r2SCAN predicts that cubic Mg$_{3}$Ru$_{2}$ (P4$_{1}$32) has a magnetic moment per atom of 0.00 Bohr magnetons per atom.